Computed values

MACE-MPA-0 (machine-learned potential) predicts that RuIrNiSi6 in Imm2 has an E_f of -0.40 eV atom⁻¹.
GGA-PBEsol gives CdHgZnTe3 in P3m1 an E_f of -0.30 eV atom⁻¹.
GGA-PBE gives SrSnPb2 in P4/mmm an E_f of -0.36 eV atom⁻¹.
PET-OMAD-S (machine-learned potential) predicts that a 2D form of SbScSeTe2 in R3m (layer count 1) (remark: doubtful: it includes the strain energy of another functional's geometry) has an E_f of -0.71 eV atom⁻¹.
GGA-PBEsol predicts that rosiaite-type lead metaantimonate (remark: doubtful: it includes the strain energy of another functional's geometry) has an E_f of -1.52 eV atom⁻¹.
revPBE predicts that RuIr in R-3m (remark: doubtful: it includes the strain energy of another functional's geometry) has an E_f of -0.01 eV atom⁻¹.
When TiSe (phase not stated) is measured, the formation enthalpy is -222 kJ/mol (298.15 K, provisional value, uncertainty 42 kJ/mol, phase homogeneity range uncertain, calorimetry). SevenNet-0 (machine-learned potential) gives TiSe in Pnma an E_f of -1.13 eV atom⁻¹.
PET-MAD-S 1.6 (machine-learned potential) gives niobium monoarsenide in I4_1md an E_f of -0.79 eV atom⁻¹.
MACE-MPA-0 (machine-learned potential) predicts that cesium nickel trichloride in P6_3/mmc has an E_f of -1.31 eV atom⁻¹.
GGA-PBEsol gives HfZr3Si4Se4 in I4mm an E_f of -1.15 eV atom⁻¹.
DFT-LDA predicts that Rb4CaCd3Cl12 in Im-3m has an E_f of -1.82 eV atom⁻¹.
r²SCAN gives Fe2Ni3 in C2/m (remark: doubtful: it includes the strain energy of another functional's geometry) an E_f of -0.02 eV atom⁻¹.
GGA-PBEsol gives ordered Ta0.5Nb0.5N in Imm2 an E_f of -1.38 eV atom⁻¹.
RPBE predicts that Mg2LaTaO6 in R-3 (remark: doubtful: it includes the strain energy of another functional's geometry) has an E_f of -2.76 eV atom⁻¹.
r²SCAN gives ordered W0.25Mo0.75O3 in Pm (remark: doubtful: it includes the strain energy of another functional's geometry) an E_f of -2.11 eV atom⁻¹.
MACE-MPA-0 (machine-learned potential) gives Y4Sc2AlInN8 in P1 an E_f of -1.38 eV atom⁻¹.
GGA-PBEsol predicts that NaCrSe2 in R-3m has an E_f of -0.77 eV atom⁻¹.
r²SCAN gives Sc2S2Se in I-4m2 an E_f of -1.91 eV atom⁻¹.
DFT-LDA gives LaYSc2O6 in Cm (remark: doubtful: it includes the strain energy of another functional's geometry) an E_f of -3.78 eV atom⁻¹.
When SrS (Fm-3m) is measured, the formation enthalpy is -453 kJ/mol. PET-OMAD-S+D3(BJ) (machine-learned potential) gives rock-salt strontium sulphide in Fm-3m an E_f of -2.38 eV atom⁻¹.
GGA-PBEsol predicts that ordered Sn0.5Ge0.5Te in C2/m has an E_f of -0.18 eV atom⁻¹.
PET-OMAD-S+D3(BJ) (machine-learned potential) gives a sheet of Al4Te2SeS an E_f of -0.34 eV atom⁻¹.
Measurements on NiSi2 (Fm-3m) find a formation enthalpy of -94.2 kJ/mol (298 K). DFT-LDA gives fluorite-type nickel disilicide (remark: doubtful: it includes the strain energy of another functional's geometry) an E_f of -0.36 eV atom⁻¹.
GGA-PBE gives layered caesium antimony iodide an E_f of -1.06 eV atom⁻¹.